## HfTaSnSe₆ (P3m1), point defect Al_Sn, 1 in every 4 substituted
rev-vdW-DF2 results
density of states within about 0.4 eV of the Fermi level: 0.339 states/eV per atom

## Hf₂Pt₃Ni₃ (P6₃/mmc)
DFT-PBEsol results
density of states within about 0.4 eV of the Fermi level: 0.212 states/eV per atom